DFT results

formula & space group & case & functional & remark & (0/-) level relative to the valence band maximum [eV] & (0/-) level's depth below the conduction band minimum [eV] & (-/2-) level relative to the valence band maximum [eV] & (-/2-) level's depth below the conduction band minimum [eV] \\
\hline
silver gallium sulfide (AgGaS2) & Pna2_1 & point defect Ag_Ga & HSE06 & further charges may be stable & 0.63 & 1.76 & 1.29 & 1.10 \\